Crystal & Symmetry & System & Functional & Remark & Result \\
\hline
transition state in the aqueous cleavage of the Zr-O bond of Zr(OH)2F-OZr(OH)3 (a cluster model of ZrO2) by acid hydrolysis with H3O⁺ & - & 3 further explicit waters, etchant at 1 mol/L, hydrolysis; at this point: Zr-O breaks & B3LYP-D4/C-PCM & - & Zr-O distance (bond to the leaving group) 3.192 Å; magnitude of the imaginary frequency 107 cm-1 \\
adsorbed C2 on Si-terminated tetragonal MoSi$_{2}$(112) & - & - & rev-vdW-DF2 & - & shortest bond from adsorbate C to surface Si 1.80 Å; shortest bond from adsorbate C to surface Mo 2.16 Å; C-C bond length within the adsorbate 1.38 Å \\
alpha-Al2O3 & R-3c & Pd on Al's site, net spin 1 μB at charge -2 and 0 μB at charge -3 & HISS & such values missed their lab check & relaxation energy (charge -2, from the geometry of charge -3) 1.58 eV; Huang Rhys factor (charge -2, from the geometry of charge -3) 62; effective phonon energy (charge -2, along the -2/-3 configuration coordinate) 20 meV; relaxation energy (charge -3, from the geometry of charge -2) 1.79 eV; Huang Rhys factor (charge -3, from the geometry of charge -2) 77; effective phonon energy (charge -3, along the -2/-3 configuration coordinate) 19 meV \\
Si$_{36}$N$_{22}$C$_{28}$H$_{54}$ model of a-SiCN:H at 39 at% H & - & reaction Si-C + H2S → Si-SH + H-C of one molecule with one Si-C bond, single typical site: bond length 1.9 Å, Si under attack with 1 N and 3 C neighbors, departing C with 1 H and 3 Si neighbors and angles to the bond of 104°, 110° and 121° & r2SCAN+rVV10 & barely checked against measurements; the glass is a bond-switching model; probably about 0.2 eV too low, to judge by coupled cluster on molecules & transition-state energy (relative to the free gas and the empty glass) 2.88 eV; activation barrier (from the molecule's lowest state beside the bond) 1.97 eV \\
aqueous half-reaction [Mn(HO2)2(H2O2)(OH)(H2O)2] + e⁻ ⇌ [Mn(HO2)3(H2O)3]⁻ & - & ligand, in any protonation state: peroxide & ωB97M-V/C-PCM//B3LYP-D4 with no outer waters and a literature proton hydration energy & the same calculation in ωB97M-V/SMD missed its lab check & standard reduction potential vs SHE -0.05 V \\
amorphous SiO2 with 4.1 OH per nm² & - & reaction [C6H4N3]* + Ru(EtCp)2 → EtCp* + [C6H4N3]Ru(EtCp) (Ru(EtCp)2 = bis(ethylcyclopentadienyl)ruthenium) at a full inhibitor layer of benzotriazole (bound by benzotriazole + OH* → C6H4N3* + H2O; 2.1 per nm²), 1.45 nm² cell & r2SCAN+rVV10 & not checked against measurements; one patch of a glass that a learned potential made; the slab has a lower form & reaction energy (from the separated reactants to the separated products) 2.85 eV \\
non-crystalline InGaZnO$_{4}$ & - & O atom (bonded to 1 In and 2 Ga at 1.86 to 2.21 Å), non-defective cell, melt-quench realization 8 & LAK on r2SCAN geometries & such values missed their lab check; a learned potential made the glass & quadrupole coupling C_Q of ¹⁷O -3.45 MHz \\
fluorinated wurtzite ZnO (10-10) surface with an F coverage of 11.9 nm⁻² & - & reaction Zn* + F* + SiBr4(g) → ZnBr* + SiFBr3(g) at a top Zn atom (originally bonded to 4 F and 1 O), cell area 1.34 nm² & RPBE//r2SCAN+rVV10 & not checked against measurements; the surface is metastable, as it has a lower form & reaction energy of the ligand's uptake -0.95 eV \\